DFT results

TlTaN$_2$ [I$\bar{4}$2d] by HSE06 hybrid DFT => calculated band gap E$_g$ 2.15 eV
MnReO$_4$ [P$\bar{1}$] by r2SCAN meta-GGA => calculated band gap E$_g$ 0.00 eV